Simulation summary

first transition state, in aqueous solution, of Si-N scission in a silicon nitride cluster, Si(OH)3-NHSiH3, by the F⁻ anion, 6 further explicit waters, etchant at 1 mol/L, associative path; at this point: Si-F forms by ωB97M-V/SMD//B3LYP-D4 => Si-N Wiberg bond order (bond to the leaving group) 0.78, IAO atomic charge at the Si centre 1.86 e, IAO partial charge of the leaving nitrogen atom -1.19 e, forming-bond Si–F Wiberg index 0.20
first saddle point for aqueous HF/HCl cleavage of the Si-N bond of Si(NH2)(OH)2-NHSiH3, a cluster model of SiN_x, with HF as the etchant, 3 further explicit waters, etchant at 1 mol/L, its parts already together, associative path; at this point: Si-F forms and H transfer by ωB97M-V/SMD//B3LYP-D4 => Si-N Wiberg bond order (bond to the leaving group) 0.81, IAO atomic charge at the Si centre 1.86 e, IAO partial charge of the leaving nitrogen atom -1.19 e, forming-bond Si–F Wiberg index 0.14
fifth transition state in the aqueous cleavage of the Si-N bond of Si(NH2)F2-NHSiH3 (a cluster model of silicon nitride) by HO2⁻ (keeping its O-O bond), 3 further explicit waters, etchant at 1 mol/L, associative path; at this point: Si-N breaks by ωB97M-V/SMD//B3LYP-D4 => Si-N Wiberg bond order (bond to the leaving group) 0.06, IAO atomic charge at the Si centre 1.92 e, IAO partial charge of the leaving nitrogen atom -1.02 e
second transition state in the aqueous cleavage of the Si-N bond of Si(NHSiH3)2(OH)-NHSiH3 (a cluster model of silicon nitride) by acetic acid, 3 further explicit waters, etchant at 1 mol/L, associative path; at this point: Si-N breaks by ωB97M-V/SMD//B3LYP-D4 => Si-N Wiberg bond order (bond to the leaving group) 0.20, IAO atomic charge at the Si centre 1.78 e, IAO partial charge of the leaving nitrogen atom -0.98 e
the second intermediate in the aqueous cleavage of the Si-N bond of SiF3-NHCH3 (a cluster model of SiCN) by HF, 3 further explicit waters, etchant at 1 mol/L, associative path; at this point: adduct by ωB97M-V/SMD//B3LYP-D4 => Si-N Wiberg bond order (bond to the leaving group) 0.48, IAO atomic charge at the Si centre 2.06 e, IAO partial charge of the leaving nitrogen atom -0.64 e
the third transition state in the aqueous cleavage of the Si-N bond of SiF3-N(SiH3)2 (a cluster model of silicon nitride) by F⁻, 4 further explicit waters, etchant at 1 mol/L, associative path; at this point: 3 H transfers by ωB97M-V/SMD//B3LYP-D4 => Si-N Wiberg bond order (bond to the leaving group) 0.52, IAO atomic charge at the Si centre 1.92 e, IAO partial charge of the leaving nitrogen atom -1.30 e
second intermediate of Si–N bond hydrolysis assisted by H3PO4 in SiF3–N(CH3)2 (SiCN cluster model) in aqueous solution, 3 further explicit waters, etchant at 1 mol/L, associative path; at this point: adduct by ωB97M-V/SMD//B3LYP-D4 => Si-N Wiberg bond order (bond to the leaving group) 0.44, IAO atomic charge at the Si centre 1.93 e, IAO partial charge of the leaving nitrogen atom -0.48 e
INT2 of the aqueous acid hydrolysis of the Si–N bond in the SiF3–N(SiH3)2 silicon nitride model cluster with H3O⁺, 2 further explicit waters, etchant at 1 mol/L, associative path; at this point: adduct by ωB97M-V/SMD//B3LYP-D4 => Si-N Wiberg bond order (bond to the leaving group) 0.54, IAO atomic charge at the Si centre 2.01 e, IAO partial charge of the leaving nitrogen atom -1.10 e, Wiberg bond index (WBI) for the new Si-O bond 0.62
intermediate 2 of the aqueous Si(NHSiH3)2(NH2)-NHSiH3 + H2F3⁻ reaction (silicon nitride cluster model, Si–N cleavage), 3 further explicit waters, etchant at 1 mol/L, associative path; at this point: adduct by ωB97M-V/SMD//B3LYP-D4 => Si-N Wiberg bond order (bond to the leaving group) 0.81, IAO atomic charge at the Si centre 1.75 e, IAO partial charge of the leaving nitrogen atom -1.17 e, Wiberg bond index (WBI) for the new Si-F bond 0.44
fourth intermediate in the aqueous cleavage of the Si-N bond of Si(NHSiH3)2(NH2)-NHSiH3 (a cluster model of silicon nitride) by water (helped by NH3), 3 further explicit waters, etchant at 1 mol/L, associative path; at this point: adduct by ωB97M-V/SMD//B3LYP-D4 => Si-N Wiberg bond order (bond to the leaving group) 0.39, IAO atomic charge at the Si centre 1.70 e, IAO partial charge of the leaving nitrogen atom -0.95 e, Wiberg bond index (WBI) for the new Si-O bond 0.89
fifth intermediate in the aqueous cleavage of the Si-N bond of Si(NH2)2(OH)-NHSiH3 (a cluster model of silicon nitride) by H3PO4, 6 further explicit waters, etchant at 1 mol/L, associative path; at this point: adduct by ωB97M-V/SMD//B3LYP-D4 => Si-N Wiberg bond order (bond to the leaving group) 0.46, IAO atomic charge at the Si centre 1.76 e, IAO partial charge of the leaving nitrogen atom -0.94 e
fourth transition structure for aqueous-phase cleavage of Si-N in Si(NH2)2(OH)-NHSiH3 by H3PO4, as a cluster model of silicon nitride, 3 further explicit waters, etchant at 1 mol/L, associative path; at this point: 3 H transfers by ωB97M-V/SMD//B3LYP-D4 => Si-N Wiberg bond order (bond to the leaving group) 0.62, IAO atomic charge at the Si centre 1.74 e, IAO partial charge of the leaving nitrogen atom -1.15 e
first transition state in the aqueous cleavage of the Si-N bond of Si(NHSiH3)2(NH2)-NH2 (a cluster model of silicon nitride) by two HF, 3 further explicit waters, etchant at 1 mol/L, its parts already together, associative path; at this point: Si-F forms and H transfer by ωB97M-V/SMD//B3LYP-D4 => Si-N Wiberg bond order (bond to the leaving group) 0.54, IAO atomic charge at the Si centre 1.76 e, IAO partial charge of the leaving nitrogen atom -0.78 e, forming-bond Si–F Wiberg index 0.09
fourth transition state in the aqueous cleavage of the Si-N bond of Si(NH2)3-NHSiF3 (a cluster model of silicon nitride) by HF with H3O⁺, 3 further explicit waters, etchant at 1 mol/L, its parts already together, associative path; at this point: 4 H transfers by ωB97M-V/SMD//B3LYP-D4 => Si-N Wiberg bond order (bond to the leaving group) 0.59, IAO atomic charge at the Si centre 1.77 e, IAO partial charge of the leaving nitrogen atom -1.21 e